According to r2SCAN+rVV10, orthorhombic GeSe (remark: of the electrons alone, at long wavelengths) has an optical refractive index of 3.57 and a birefringence δ of 0.211. Experimentally, it has a refractive index of 4.25 (at 589 nm).
According to r2SCAN+rVV10, MgCr2O4 [Fd-3m] has a formation enthalpy of -2.68 eV atom⁻¹. Experiment gives it a formation enthalpy of -426.3 kcal/mol (298 K).